{"formula": "monoclinic NiO4Te", "sg": "#14", "xc": "r2SCAN+U", "average on-site harmonic force constant for nickel [N/m]": 199, "average on-site harmonic force constant for tellurium [N/m]": 691, "average on-site harmonic force constant for oxygen [N/m]": 246}
{"formula": "Zn4MnSe5", "sg": "Cm", "case": "at 300 K", "xc": "r2SCAN meta-GGA", "a-axis lattice thermal conductivity of a single 100 nm grain [W/(m·K)]": 5.5, "b-axis κph within one 100 nm crystallite [W/(m·K)]": 6.3, "phonon thermal conductivity in the c direction inside one 100 nm grain [W/(m·K)]": 5.5}
{"formula": "cubic NbO", "sg": "#221", "xc": "r2SCAN meta-GGA", "energy of the highest-frequency phonon mode [meV]": 78}
{"formula": "orthorhombic NaPd3Si2", "sg": "#44", "xc": "HSE06 + SOC", "Seebeck coefficient at zero doping and T = 300 K [μV K⁻¹]": -8, "Seebeck coefficient at zero doping and T = 600 K [μV K⁻¹]": -13, "Seebeck coefficient at zero doping and T = 900 K [μV K⁻¹]": -16}